Calculated properties

| crystal | system | functional | remark | activation energy in the easiest direction minus the bulk's [eV] | activation energy in the easiest direction minus the bulk's, plus the segregation energy [eV] |
|---|---|---|---|---|---|
| Cu diffusion along the Rh(111)/Si-terminated 3C-SiC(111) coincidence interface | matched at 4:3 surface cells, rotated by 30°, SiC strained by 0.7% and 0.7% | RPBE | the same calculation in r2SCAN missed its lab check; an idealized interface; may depend on the cell's width | -0.40 | -0.62 |